DFT results

With r2SCAN+rVV10, we obtain for the reaction S-S + CH3OH → S-OCH3 + H-S of one molecule with one S-S bond in amorphous phase of GeS$_{2}$ (at one 2.06 Å bond picked as typical, with the attacked S bonded to 1 S and 1 Ge, and the leaving S to 2 S at an angle of 107° to the bond) (remark: a learned potential made the glass) a calculated Γ-point band gap of the cell before the molecule is introduced of 1.96 eV, a calculated Γ–Γ gap of the periodic cell at the reactant-complex geometry of 1.95 eV, a calculated HOMO–LUMO gap of the transition-state cell at Γ of 1.58 eV and a calculated Γ–Γ gap of the periodic cell in the product configuration of 1.99 eV.
With PBE0-D3(BJ) on r2SCAN+rVV10 geometries, we obtain for the reaction Si-O + H2 → Si-H + H-O of one molecule with one Si-O bond in amorphous Zn2SiO4 (at one 1.62 Å bond picked for a low transition state, with the attacked Si bonded to 4 O, and the leaving O to 1 Si and 2 Zn at angles of 120° and 141° to the bond) (remark: a learned potential made the glass) a calculated Γ-point band gap of the cell before the molecule is introduced of 4.85 eV and a calculated Γ–Γ gap of the periodic cell at the reactant-complex geometry of 4.95 eV.